formula  space group  system  theory  ΔE_f [eV per atom]  measured
Ta7Si  P2_1/m  -  r2SCAN  -0.2  -
Fe2Ga2Ge3  P-4m2  -  r2SCAN  0.0  -
FrAcPo2  Fm-3m  -  r2SCAN+rVV10  -1.2  -
Pd3InSi4  C2/m  -  r2SCAN  -0.3  -
Cu2Hg2SnSe4Cl2  P1  no spin  r2SCAN+rVV10  -0.4  -
BeCrO3  Pmn2_1  -  r2SCAN  -2.5  -
Cr2Si  Pnma  -  r2SCAN  -0.1  -
LiV2F6  P321  -  r2SCAN+U  -3.1  -
Zn2HfGeO6  P2_1/c  -  r2SCAN+rVV10  -2.4  -
BaCO3  P-62m  -  r2SCAN  -2.3  BaCO3 (witherite, Pnma): formation enthalpy -1216.3 kJ/mol (298 K)
vanadium(IV) oxide(B)  C2/m  -  r2SCAN+U  -2.5  VO2 (monoclinic, P21/c): formation enthalpy -718 kJ/mol (298 K)
AlSi2Bi  P222_1  -  r2SCAN+rVV10  0.2  -